compound; case; method; remark; avg. Bader partial charge, added H on 1 O [e]; d_H-O (avg.), added H bound to 1 O [Å]
hydroxylated α-Al2O3(1-102), with 4.1 terminal OH and 4.1 bridging OH per nm², after adsorbing 0.8 HCl per nm²; 1.22 nm² cell; r2SCAN+rVV10; the starting surface has a lower form; 0.66; 1.014